First-principles data

Compound; Symmetry; Theory; PBEsol gap of the bands other than f, at the valence in the Hubbard-I limit [eV]
Cm₂Zr₂O₇; No. 227; PBEsol; 2.9